rVV10 run on hexagonal SnSeTe (space group P63mc), constrained to the TiSeTe lattice finished: density of states within about 0.2 eV of the Fermi energy = 0.724 states/eV per atom
LDA run on Heusler TiRu2Al finished: density of states within about 0.2 eV of the Fermi energy = 0.891 states/eV per atom, ⟨v_F⟩ = 3.513 10⁵ m/s